Calculated properties

SnGe (C2/m) | DFT (r2SCAN) | shortest Ge–neighbor distance in the first coordination shell: 2.470 Å | longest Ge bond length in the first coordination shell: 2.661 Å
Sn2Ge2S3Se (Cm) | DFT-PBEsol | shortest Ge–neighbor distance in the first coordination shell: 2.487 Å
WMoSiGe3 (Cm) | DFT (r2SCAN) | shortest Ge–neighbor distance in the first coordination shell: 2.609 Å | longest Ge bond length in the first coordination shell: 2.743 Å
BiSbGeO5 (Cm, No. 8) | DFT (r2SCAN) | shortest Ge–neighbor distance in the first coordination shell: 1.731 Å | longest Ge bond length in the first coordination shell: 1.796 Å